Simulation summary

G0W0+BSE gives TaSc2LiO6 [R3] a ground-state direct-exciton binding energy of 1.135 eV, an E_opt (first bright exciton) of 5.296 eV and a n(589 nm) with excitonic effects of 2.111. G0W0+BSE gives tetragonal lead(II) titanate (under biaxial strain of +2% in the (110) plane, other dimensions fixed) a ground-state direct-exciton binding energy of 0.361 eV and a n(589 nm) with excitonic effects of 2.385. Measurements on unstrained PbTiO3 (P4mm) find a refractive index of 2.668 (ceramic, at 633 nm). HSE06+BSE predicts that TlKH2F4 [I422] has a ground-state direct-exciton binding energy of 1.457 eV, an E_opt (first bright exciton) of 5.035 eV and a n(589 nm) with excitonic effects of 1.726. HSE06+BSE gives KClF [I4/mmm] a ground-state direct-exciton binding energy of 3.532 eV and an E_opt (first bright exciton) of 3.699 eV. HSE06+BSE predicts that Ag3CsSe2 [P-3m1] has a ground-state direct-exciton binding energy of 0.449 eV, an E_opt (first bright exciton) of 2.642 eV and a n(589 nm) with excitonic effects of 2.671. HSE06+BSE predicts that TiZrHfBa3O9 [P3m1] (under biaxial strain of +1% in the (0001) plane) has a ground-state direct-exciton binding energy of 0.759 eV and a n(589 nm) with excitonic effects of 2.234. HSE06+BSE gives wolframite-type zinc molybdenum oxide ([001] axis strained uniaxially by +3%) a ground-state direct-exciton binding energy of 0.507 eV, an E_opt (first bright exciton) of 3.215 eV and a n(589 nm) with excitonic effects of 2.443. HSE06+BSE gives LaYTa2O8 [P2] (+2.4% biaxial strain in the (001) plane, other dimensions held) (remark: doubtful) a ground-state direct-exciton binding energy of 1.020 eV and a n(589 nm) with excitonic effects of 2.164. evGW+BSE predicts that BSH [P21/m] (on the lattice of BSF) has a ground-state direct-exciton binding energy of 1.399 eV and a n(589 nm) with excitonic effects of 1.807. HSE06+BSE predicts that InRaO6I [P312] has a ground-state direct-exciton binding energy of 1.214 eV and a n(589 nm) with excitonic effects of 1.877. HSE06+BSE predicts that Ba2LaTaO6 [R-3] (-3% biaxial strain in the (0001) plane) (remark: doubtful) has a ground-state direct-exciton binding energy of 0.651 eV, an E_opt (first bright exciton) of 4.753 eV and a n(589 nm) with excitonic effects of 2.188. HSE06+BSE gives KHCl2 [C2/c] a ground-state direct-exciton binding energy of 1.436 eV, an E_opt (first bright exciton) of 5.647 eV and a n(589 nm) with excitonic effects of 1.701.